Simulation summary

We ran hybrid DFT (HSE06) on the (C_Si–V_Si) defect complex in diamond cubic silicon (Fd-3m, No. 227) (charge +1, spin 1/2, about C3v symmetry, nucleus: Si with 4 Si at 2.35 to 2.36 Å, 6.16 Å from the atom with the most spin, mean of 3 alike) (remark: sensitive to the k-mesh) and found that its integrated spin magnetization in the atom's Voronoi volume is 0.006 electrons and its integrated p spin density inside the atomic PAW sphere is 0.003 electrons.
We ran DD-PBE0 on HSE06 geometries on the (F_i–F_i) defect complex in 4H-silicon carbide (P6_3mc, No. 186) (4H polytype, charge -1, spin 1/2, about Cs symmetry, nucleus: Si with 4 C at 1.85 to 1.89 Å, 4.41 Å from the atom with the most spin) (remark: this charge is never the stable one) and found that its integrated spin magnetization in the atom's Voronoi volume is 0.005 electrons.